When rhombohedral Bi4SeTe5 (space group R-3m) (-1.6% uniaxial strain parallel to [1-100]) is calculated with rVV10, the cell volume per atom is 34.9 Å³/atom.
We ran LDA on rhombohedral NbInMg2O6 (space group R3) and found that its cell volume per atom is 10.9 Å³/atom.
We ran r2SCAN+SOC on cubic HfAg3LiSe4 (space group P-43m) and found that its cell volume per atom is 26.3 Å³/atom.
We ran HISS on AuCuSc2Te4 (space group I-42m) and found that its cell volume per atom is 31.8 Å³/atom.